Calculated properties

| crystal | space group | system | measured | theory | result |
|---|---|---|---|---|---|
| Zr2ZnGa | P4/mmm, #123 | - | - | DFT-PBEsol | lowest ω_opt(Γ) (< 0 if imaginary) 119.9 cm⁻¹ |
| Na2PdH6 | Fm-3m | +1% uniaxial strain along [001] | - | DFT (r2SCAN) | lowest ω_opt(Γ) (< 0 if imaginary) 139.7 cm⁻¹; average high-frequency dielectric constant 3.291; n_avg (long-wavelength limit, mean over directions) 1.814; ne − no -0.001 |
| HfZrS3Se | Pm, #6 | +2% strain along the [001] axis, no transverse cell relaxation | - | rVV10 | lowest ω_opt(Γ) (< 0 if imaginary) 55.58 cm⁻¹ |
| orthorhombic-II HfO2 | - | (001) in-plane biaxial strain of +2.4%, no out-of-plane cell relaxation | unstrained HfO2 (phase not stated): electronic permittivity 4 (refractive index squared), refractive index 1.95 (infrared) | DFT-PBEsol | lowest ω_opt(Γ) (< 0 if imaginary) 75.15 cm⁻¹; average high-frequency dielectric constant 5.812; n_avg (long-wavelength limit, mean over directions) 2.411 |
| CaAg2Ge2 | I4/mmm | - | - | PET-MAD-S 1.6 (machine-learned potential) | lowest ω_opt(Γ) (< 0 if imaginary) 64.13 cm⁻¹ |
| InGa2AlP4 | P-42m, #111 | (001) in-plane biaxial strain of +1%, no out-of-plane cell relaxation | - | DFT-PBEsol | lowest ω_opt(Γ) (< 0 if imaginary) 80.22 cm⁻¹ |
| Sb2O3 | P21/c | - | - | PET-OMat-S+D3(BJ) (machine-learned potential) | lowest ω_opt(Γ) (< 0 if imaginary) 30.54 cm⁻¹ |
| Rb2CdF4 | I4/mmm, #139 | - | - | DFT (r2SCAN) | lowest ω_opt(Γ) (< 0 if imaginary) 57.87 cm⁻¹ |
| SrCu2Te2 | I4/mmm | -1.2% uniaxial strain along [100] | - | DFT-PBEsol | lowest ω_opt(Γ) (< 0 if imaginary) 39.58 cm⁻¹ |
| TiVSi | P4/nmm, #129 | uniaxial [100] strain of -2% | - | DFT-PBEsol | lowest ω_opt(Γ) (< 0 if imaginary) 162.0 cm⁻¹ |
| Cr2Pd | P4/nmm, #129 | pressurized to 2 GPa | - | CHGNet 0.3.0 (machine-learned potential) | lowest ω_opt(Γ) (< 0 if imaginary) 47.03 cm⁻¹ |
| MgInF6 | Fm-3m, #225 | - | - | PET-MAD-S 1.6 (machine-learned potential) | lowest ω_opt(Γ) (< 0 if imaginary) -40.76 cm⁻¹ |
| TaNiSi | F-43m, #216 | (001) plane strained biaxially by -2% | - | MACE-MPA-0 (machine-learned potential) | lowest ω_opt(Γ) (< 0 if imaginary) 190.5 cm⁻¹ |
| TaPd6Sn | P4/mmm, #123 | - | - | HISS | lowest ω_opt(Γ) (< 0 if imaginary) 91.70 cm⁻¹ |
| Ga2B2As3Sb | R3m, #160 | - | - | DFT (r2SCAN) | lowest ω_opt(Γ) (< 0 if imaginary) 57.05 cm⁻¹ |
| Cd2Zn2SeTe3 | Cm | - | - | DFT-PBEsol | lowest ω_opt(Γ) (< 0 if imaginary) 31.15 cm⁻¹ |